Computed values

Ba$_{12}$Sr$_3$Ca (P4/mmm) / r2SCAN (remark: metallic, and in good metals electrons carry most of the heat) / B/G 2.37 / longitudinal wave velocity 2.19 km s⁻¹ / shear sound velocity 1.14 km s⁻¹ / average speed of sound 1.27 km s⁻¹ / Debye temperature T$_D$ 95 K / κ$_{min}$ 0.16 W m-1 K-1